[DFT-PBEsol] AlB2-type TaB2: N(E) within ~0.4 eV of E_F = 0.330 states/eV per atom
[hybrid DFT (HSE06)] CoPt5Cu4 (110) (P4/mmm), 7.7 Å slab (remark: doubtful: it includes the strain energy of another functional's geometry): surface energy γ = 1.79 J/m²